Formula & System & Method & Remark & Log10 of the net rate per site in s⁻¹, ignoring competing reactions (150 °C) & Log10 of the net rate per site in s⁻¹, ignoring competing reactions (250 °C) & Log10 of the net rate per site in s⁻¹, ignoring competing reactions (350 °C) & Log10 of the net rate per site in s⁻¹, ignoring competing reactions (450 °C) \\
\hline
TiN(111) capped with a complete NH layer in place of the next N layer & reaction N-H* + MoOCl4 → N-MoOCl3* + HCl, 0.93 nm² slab cell, gas phase at 10 Pa & transition-state theory on optB88-vdW//r2SCAN+rVV10 & r2SCAN+rVV10 missed its lab check on sticking probabilities; crowded by its periodic images; its electronic state is in doubt; the adsorbed molecule is an ion; the path was followed in a higher electronic state; the saddle may be that of another motion & -11.0 & -6.2 & -3.0 & -0.6 \\